DFT results

Sc2BiSbTe6 (Cm)
functional: DD-RSH-CAM
calculated min. direct gap: 1.020 eV

ilmenite NiTiO3 (R-3)
functional: HLE17
harmonic average of the effective mass of holes over crystal directions: 1.621 m_0
maximum site-projected spin moment: 1.582 μB
expt.: ordered moment = 2.3 μB (for Ni, neutron diffraction)

Bi$_2$OSr$_4$ (I4mm, No. 107)
functional: MACE-MPA-0 (machine-learned potential)
remark: doubtful
E$_{form}$: -1.52 eV/atom

Cs$_2$F$_6$NaZn (Fm$\bar{3}$m, No. 225)
functional: PBEsol
average volume per atom: 16.4 Å³/atom

CoLiSe$_2$ (R$\bar{3}$m, No. 166)
functional: PBEsol
E$_{form}$: -0.61 eV/atom

In2AlGaSe6 (P1)
functional: PBEsol0
calculated E$_{gap}$: 2.55 eV

AlGa$_2$In$_2$N$_5$ (Immm, No. 71)
functional: PBEsol
remark: doubtful
m$_e$*: 0.24 m_0

Ta4Co7Ag (R-3m)
functional: EAM (force field)
single-crystal elastic constant C44: 52.36 GPa
Poisson's ratio from the Hill-averaged bulk and shear moduli: 0.355
aggregate compressional wave velocity V$_P$: 4.560 km/s
transverse sound velocity v$_t$ of the polycrystalline aggregate: 2.162 km/s
Debye temperature derived from elastic moduli: 302.6 K